Calculations on a sheet of AuF2 (space group Cmce) (2 layers) with r²SCAN+D4 (remark: doubtful) yield a work function φ of 6.2 eV.
With r2SCAN, we obtain for the (101) surface plane of La₅Ga₄Al (space group #123) (film 10.9 angstroms in thickness) a work function φ of 3.2 eV.
Calculations on the (101) surface of Pt2Ni3Al5 (space group P4/mmm) (5.8 Å film) with HSE06 yield a work function φ of 4.2 eV.
Calculations on the (110) surface of W2MoGe2Si4 (space group I4mm) (9.1 Å film) with PBEsol yield a work function φ of 4.4 eV.
Calculations on the (100) surface plane of Ti₂Ni (space group #140) (film 11.9 angstroms in thickness) with PBEsol yield a work function φ of 3.5 eV.
With rev-vdW-DF2, we obtain for the (101) surface of Sc3Rh2Al (space group P4/mmm) (12.3 Å film) a work function φ of 3.8 eV.
Calculations on the (110) surface of Zr2Ni2GaSb (space group I-42d) (10.5 Å film) with r2SCAN yield a work function φ of 3.9 eV.
Calculations on the (111) surface plane of IrRh₃ (space group #221) (film 6.6 angstroms in thickness) with PBEsol yield a work function φ of 5.3 eV.
With r²SCAN+SOC, we obtain for the (110) surface plane of MgAgSn (space group #139) (film 6.8 angstroms in thickness) a work function φ of 4.2 eV.
With GAM, we obtain for the (10-10) surface of AuAg5 (space group P-62m) (17.1 Å film) a work function φ of 4.0 eV.
With r2SCAN, we obtain for the (101) surface plane of Au₂Sn (space group #139) (film 17.0 angstroms in thickness) a work function φ of 4.3 eV.
With r2SCAN, we obtain for the (101̄1) surface plane of TiCo₆Sn₆ (space group #191) (film 4.0 angstroms in thickness) (remark: doubtful) a work function φ of 4.5 eV.
Calculations on the (100) surface plane of Sr₈Ag (space group #139) (film 20.5 angstroms in thickness) with HSE06 yield a work function φ of 2.6 eV.
With SG4, we obtain for the (001) surface of TaNiB (space group Cmcm) (4.6 Å film) a work function φ of 4.4 eV.
With HSE06, we obtain for the (10-10) surface of MgYNi2Si2 (space group P-3m1) (17.4 Å film) a work function φ of 4.7 eV.
Calculations on the (112̄0) surface plane of Ni₂Ag₂In₅Bi (space group #156) (film 6.8 angstroms in thickness) with LDA yield a work function φ of 4.4 eV.
Calculations on a film, in (110) orientation, of Co₅Pt₄ (≈11-Å-thick layer, film plane {100} in the underlying cubic frame) with PBEsol yield a work function φ of 5.3 eV.
With LDA, we obtain for the (100) surface plane of Ba₂Sr₂P₂O (space group #139) (film 7.2 angstroms in thickness) a work function φ of 2.9 eV.
With HSE06, we obtain for a film, in (001) orientation, of FeRh₂Al₈ (≈11-Å-thick layer with the outermost Al substituted by Si, indices in the ordered crystal's lattice basis) (remark: doubtful) a work function φ of 4.4 eV.
Calculations on the (100) surface plane of SrRhNiGa₂ (space group #119) (film 8.2 angstroms in thickness) with HSE06 yield a work function φ of 3.7 eV.
With PBEsol, we obtain for the (100) surface plane of Zr₂PdAl₂ (space group #127) (film 16.2 angstroms in thickness) a work function φ of 3.6 eV.
Calculations on the (001) surface plane of NbGa (space group #141) (film 4.9 angstroms in thickness) with r2SCAN yield a work function φ of 3.9 eV.
With MS1, we obtain for the (100) surface plane of YAu₂Ga₂ (space group #129) (film 8.5 angstroms in thickness) (remark: doubtful: the cells may differ in a second way, such as a distortion that only some of them made, so their differences needn't come from the stated change) a work function φ of 4.0 eV.
With LDA, we obtain for the (001) surface of Hf2CoN2 (space group I4/mmm) (5.8 Å film) a work function φ of 3.3 eV.